Relaxed structures from a DFT study of the reaction SiHCl3* → SiHCl2* + Cl* on Ru/Si-terminated CsCl-type RuSi(110) precovered with 7.2 Cl per nm²

They can include metastable forms and reference structures, such as a clean host or a free molecule. Learned potentials proposed many of the starting structures, and made any amorphous part.

A slab (Cl7Ru32Si32), relaxed in rev-vdW-DF2 with the first 32 atoms held:
71
Lattice="10.1525 0 0 -3.3842 9.5719 0 0 0 25" pbc="T T F"
Ru 0.846 1.196 6
Si 3.384 1.196 6
Ru 5.922 1.196 6
Si 8.46 1.196 6
Si 0 3.59 6
Ru 2.538 3.59 6
Si 5.076 3.59 6
Ru 7.614 3.59 6
Ru -0.846 5.982 6
Si 1.692 5.982 6
Ru 4.23 5.982 6
Si 6.768 5.982 6
Si -1.692 8.375 6
Ru 0.846 8.375 6
Si 3.384 8.375 6
Ru 5.922 8.375 6
Si 0 0 8.072
Ru 2.538 0 8.072
Si 5.076 0 8.072
Ru 7.614 0 8.072
Ru -0.846 2.393 8.072
Si 1.692 2.393 8.072
Ru 4.23 2.393 8.072
Si 6.768 2.393 8.072
Si -1.692 4.786 8.072
Ru 0.846 4.786 8.072
Si 3.384 4.786 8.072
Ru 5.922 4.786 8.072
Ru -2.538 7.179 8.072
Si 0 7.179 8.072
Ru 2.538 7.179 8.072
Si 5.076 7.179 8.072
Ru 0.839 1.19 9.992
Ru 2.566 3.62 10.04
Ru 5.961 1.209 10.113
Ru 7.631 3.615 10.081
Ru -0.846 6.028 10.109
Ru 4.194 6.004 10.111
Ru 5.896 8.333 10.06
Ru 0.891 8.38 10.101
Si 3.344 1.222 10.159
Si 8.506 1.168 10.205
Si 0.034 3.559 10.158
Si 5.078 3.598 10.178
Si 1.69 5.977 10.202
Si 6.75 5.993 10.183
Si -1.742 8.403 10.203
Si 3.412 8.376 10.216
Ru 2.487 0.078 12.083
Ru -0.756 2.379 12.093
Ru 4.178 2.37 12.114
Ru 0.839 4.736 12.095
Ru 5.916 4.774 12.127
Ru 7.7 0.021 12.172
Si 3.352 4.703 12.2
Si 8.372 4.787 12.208
Ru -2.552 7.242 12.177
Ru 2.538 7.162 12.224
Si 5.142 7.246 12.233
Si 1.757 9.486 12.168
Si 6.742 2.421 12.32
Si 0.03 7.174 12.274
Si 1.692 2.413 12.735
Si 0.048 0.053 12.882
Cl 4.134 0.562 14.077
Cl -0.982 4.019 14.161
Cl 7.15 1.334 14.291
Cl -1.061 7.191 14.257
Cl 2.576 7.089 14.581
Cl 1.936 2.805 14.815
Cl 6.772 9.535 14.986
